Calculated properties

At the DFT-r2SCAN level, tantalum substituting for silicon (Ta_Si) in tetragonal GeSi₃ (P-4m2) (ordered alloy, host site 2g (neighbors: 2 × Si, 2 × Ge, ⟨d⟩ = 2.38 Å)) shows a distance from the Ta atom to its nearest neighbour, Si (charge +1) of 2.46 Å, a displacement of the Ta atom from the lattice site (charge +1) of 0.86 Å, a distance from the Ta atom to its nearest neighbour, Si (charge 0) of 2.51 Å, a displacement of the Ta atom from the lattice site (charge 0) of 0.03 Å, a distance from the Ta atom to its nearest neighbour, Si (charge -1) of 2.50 Å and a displacement of the Ta atom from the lattice site (charge -1) of 0.02 Å.